Cs5AsP4S12 (space group P42/m) by r2SCAN+rVV10 -> elastic tensor component C16 0.0 GPa
LiAuO₂ (space group #98) by r2SCAN shifted to the HSE06 gap -> real part of the refractive index at 589 nm with the electric field perpendicular to c 2.32, refractive index at 589 nm for light polarized along c 2.68
TiPtBi (space group #166) by r2SCAN+rVV10 -> mean Ti Bader volume 10.6 Å3, mean Pt Bader volume 27.4 Å3, mean Bi Bader volume 31.7 Å3
Ti₅Co₆Al (space group #71) by DFT (r2SCAN) -> average volume per atom 13.0 Å³ per atom
NaCaPS₄ (space group #11) by r2SCAN shifted to the HSE06 gap -> refractive index at 589 nm at 31° to the c axis 2.14, index of refraction along b at a wavelength of 589 nm 2.16, index of refraction at 589 nm along a principal axis tilted 16° from a 2.19
K₂CeSi₆O₁₅ (space group #15) by hybrid DFT (HSE06) -> computed smallest direct band-gap energy E_g,dir 4.33 eV, bandgap calculated with spin–orbit coupling (SOC) 4.26 eV
C15 YIr₂ (space group #227) by DFT (r2SCAN) -> interband contribution to ε_2 at 0.5 eV 80, interband contribution to ε_2 at 0.75 eV 75, interband contribution to ε_2 at 1 eV 63, interband contribution to ε_2 at 1.25 eV 50, interband contribution to ε_2 at 1.5 eV 42, interband contribution to ε_2 at 2 eV 38
YbNiSi₂ (space group #63) by DFT (r2SCAN) -> reflectance (λ = 450 nm) 41 %, reflectance (λ = 550 nm) 43 %, reflectance (λ = 633 nm) 41 %, reflectance (λ = 650 nm) 43 %
La₂Ni₃OsSi₄ (space group #115) by DFT (r2SCAN) -> average imaginary part of the interband relative permittivity (800–2500 nm) 33
Ca₅TaN₅ (space group #57) by DFT (r2SCAN) -> cohesive energy per atom with spin-orbit coupling (SOC) 5.12 eV atom⁻¹
Zr₄IrZn (space group #97) by DFT (r2SCAN) -> plasma energy ħω_p 2.56 eV, v_F,rms 2.33 ×10⁵ m/s, λ × ρ_0 19.0 ×10⁻¹⁶ Ω m², ħω_p,min 2.12 eV, maximum plasma frequency 3.27 eV, figure of merit ρλ along the optimal transport axis 12.3 ×10⁻¹⁶ Ω m²
C16H12N2O3 (space group P-1) by r2SCAN+rVV10 -> 2p-projected electron count per N site in the occupied bands 3.6, nitrogen 2p band centre (filled states only, valence band top at zero) -4.65 eV